{"formula": "a-SiO2 with 4.1 surface OH sites per nm²", "case": "band of the antisymmetric C-H stretch of CH2 bonded to C and O (mixed with the antisymmetric C-H stretch of CH3 bonded to C; one mode per cell) at the reacting site after the step O-H* + SiMe3(OEt) → O-SiMe2(OEt)* + CH4, 1.5 nm² cell", "xc": "rev-vdW-DF2", "remark": "one small patch, and a learned potential made the glass; the product may have lower forms", "mean internuclear distance r of the bonds taking part in the stretch [Å]": 1.101}